Computed values

Within RPBE ΔSCF on r²SCAN+rVV10 geometries, a surface Ir atom (bonded to 9 Ir, and to N of the adsorbate; 1.0 Å below the adsorbate-free surface's top heavy atom; one of 2 alike) beside intact adsorbed Sn(NMe2)4 on Ir(111), with a quarter layer of O in fcc hollows (2×2) (coverage 0.98 per nm²) (remark: its lab check passed, but had no case like this; partly dissociated, with a bond stretched by over 18%) is found to have an Ir 4f7/2 binding energy (referenced to the Fermi level, calibrated to one measured line) of 60.46 eV and an Ir 4f7/2 core-level shift with respect to the substrate line of -0.35 eV.